First-principles data

Within r²SCAN+U, TiYF₆ [Immm, no. 71] is found to have an electron effective mass me* along the b direction of 2.9 m0, an effective mass of electrons along the crystallographic a axis of 3.0 m0 and an electron effective mass me* along the c direction of 11 m0.